According to r2SCAN meta-GGA, MgZn3O4 (P3m1) (+2.25% uniaxial strain along [0001], other dimensions held) has an energy relative to the unstrained structure of 3.842 meV per atom and a uniaxial tensile stress (negative in compression) of 4.651 GPa.